Simulation summary

r2SCAN predicts that Pt2Ag3Au4 intermetallic [C2/m, #12] (remark: metallic, and in good metals electrons carry most of the heat) has a B/G ratio of 4.31, a longitudinal elastic wave velocity (v_l) of 3.51 km/s, a v_t of 1.48 km/s, an average speed of sound of 1.67 km/s, a θ_D of 194 K and a minimum lattice thermal conductivity κ_min of 0.55 W/m·K.
r2SCAN gives Mn2Pd2PtCu2 intermetallic [C2/m, #12] a magnetic moment per atom of 0.00 μB/atom.
r2SCAN predicts that HfGa12 intermetallic [Im-3, #204] has an unscreened Drude plasma energy of 5.69 eV, a lowest plasmon energy of 14.13 eV, a plasmonic FOM (−Re ε/Im ε) at 633 nm of 0.97, a solar absorptance α_s (opaque) of 19 %, a visible transmittance T_vis at a film thickness of 10 nm of 8 % and a mean imaginary part of the interband dielectric function from 800 to 2500 nm of 107.
r2SCAN gives the calcium iron nickel germanide CaFeNiGe2 [I-4m2, #119] a shear modulus of elasticity of 49.1 GPa, an elastic modulus (E) of 125 GPa, a Poisson's ratio of 0.27, a D_calc of 5.91 g/cm³, a bulk modulus of 90.3 GPa and an A_U of 0.10.
r2SCAN+rVV10 gives HgAs2S4 [C2/m] a hole mass along the a-axis of 0.65 m_e, a hole eff. mass (b direction) of 0.90 m_e and a hole effective mass perpendicular to the ab plane of 5.1 m_e.
r2SCAN predicts that Y3Ni3Ga [Cmcm] has an EFG V_zz (Ga) of 5.26 ×10²¹ V/m², a Ga quadrupolar asymmetry parameter η_Q of 0.78, a magnitude of C_Q(Ga) of 21.7 MHz and a highest zero-field quadrupole resonance frequency of the Ga nuclei of 11.9 MHz.
r2SCAN predicts that the lithium thallium neptunium sulfide Li2Tl2NpS4 [C2/m, #12] has a magnetic moment per atom of 0.33 μB/atom.
r2SCAN gives EuMgZn intermetallic [P-62m, #189] a Eu 5d orbital occupancy per atom of 2.2, a Eu 5d-band center vs. E_F (occupied states) of -1.69 eV, a Eu 4f orbital occupancy per atom of 6.8, a Eu 4f-band center vs. E_F (occupied states) of -0.39 eV, a Zn 3d orbital occupancy per atom of 10 and a Zn 3d-band center vs. E_F (occupied states) of -7.26 eV.
r2SCAN gives MgAgZn2 intermetallic [Pmmn, #59] an EFG V_zz (Mg) of 0.39 ×10²¹ V/m², a Mg quadrupolar asymmetry parameter η_Q of 0.24, a magnitude of C_Q(Mg) of 1.86 MHz, a highest zero-field quadrupole resonance frequency of the Mg nuclei of 0.551 MHz, an EFG V_zz (Ag) of -1.37 ×10²¹ V/m² and an Ag quadrupolar asymmetry parameter η_Q of 0.08.
r2SCAN predicts that Ba5Sr2Ca5 intermetallic [C2/m, #12] has a D_calc of 2.72 g/cm³.
r2SCAN gives the tantalum ruthenium boride Ta7Ru6B8 [P6/m, #175] an ε_2^inter(3 eV) of 23 and an ε_2^inter(5 eV) of 13.
r2SCAN gives Ag2BrF2 [Immm, #71] a dip position in the reflection spectrum of 390 nm and a reflectivity at the dip wavelength of 3 %.